A Ga atom (bonded to 4 O; 3.82 Å from the defect) at an O vacancy (charge 0; the missing O was bonded to 3 Ga; nearest metals Ga at 1.7 Å, Ga at 1.7 Å, Ga at 2.1 Å, Ga at 3.1 Å and Ga at 3.2 Å) in Ga2O3 with an amorphous structure was studied in HSE06 on r2SCAN geometries (remark: such values missed their lab check; a learned potential made the glass; the sign means little, as η is near 1), where its ⁷¹Ga QCC (C_Q) equals 22.6 MHz.